Calculated properties

Rb₄SiCN₄ (C2/m) by DFT (PBEsol) (remark: doubtful) -> static k value 8.8
AlMgAu₆ (Fm-3m) by HSE06 hybrid DFT -> density of states within about 0.2 eV of the Fermi energy 0.256 states/eV per atom
AlMoNbTi (P4mm) by r²SCAN+SOC -> mean atomic volume 16.4 Å^3/atom
ZnCdMg₂Se₄ (P-4m2), -1% (110) biaxial strain by r2SCAN meta-GGA -> min. optical phonon freq. at Γ (imag. as negative) 43.09 1/cm, ⟨ε∞⟩ 5.212, directionally averaged long-wavelength refractive index 2.283
NbRuNiAl (I-4m2) by HSE06 hybrid DFT -> min. optical phonon freq. at Γ (imag. as negative) 156.2 1/cm
GaNiMgSr (R3m) by r²SCAN-L -> formation enthalpy -0.25 eV per atom
NiCoMg₄O₆ (C2/m) by DFT (PBEsol) -> net spin moment 0.42 μ_B/atom
HfRu2As2 (I4/mmm) by DFT-LDA -> mean atomic volume 15.8 Å^3/atom
hexagonal diamond Si, uniaxial [0001] strain of -1% by modified Tersoff (force field) -> min. optical phonon freq. at Γ (imag. as negative) 180.1 1/cm
TiCoSi (P-62m) by optB88-vdW -> formation enthalpy -0.75 eV per atom
CuPd₂Fe (P4/mmm), uniaxial [001] strain of -0.75% by r²SCAN+rVV10 -> mean atomic volume 13.3 Å^3/atom
Sc₃YO₈ (Cm), -0.8% (010) biaxial strain by SevenNet-l3i5 (machine-learned potential) -> mean atomic volume 11.4 Å^3/atom
In₂Mg (R32) by PET-OMAD-S (machine-learned potential) -> formation enthalpy -0.05 eV per atom
ZnPd₅ (P-62m) by DFT (PBEsol) -> bulk modulus B0 190 GPa
Pd₂Si (P4/nmm) by BEEF-vdW -> density of states within about 0.4 eV of the Fermi energy 0.200 states/eV per atom
BiCd₂Ag₃O₆ (C2/m), -1% (010) biaxial strain by HSE12 -> strain energy per atom 2.216 meV/atom, half-trace of the in-plane stress tensor (compression negative) -2.291 GPa